Computed values

crystal, method, result
rhombohedral CaCN2 (01-12) grown on orthorhombic SiSe2 (110), r2SCAN+rVV10, work of separation 0.242 J/m²; shortest distance across 3.13 Å; interface dipole 0.00533 eV
"tetragonal Sn (100) grown on antiperovskite Ti3AlC (110), coincidence cell 4", r2SCAN+rVV10, work of separation 3.31 J/m²; shortest distance across 2.79 Å; contact potential 0.791 eV
cubic BaO (100) grown on chalcopyrite CuAlTe2 (001), r2SCAN+rVV10, work of separation 0.352 J/m²; shortest distance across 2.37 Å; interface dipole -2.08 eV
Fd-3m Fe3O4(110) on Pm-3m ScPt(110), r2SCAN+rVV10, work of separation 2.96 J/m²; shortest distance across 2.00 Å; contact potential 1.47 eV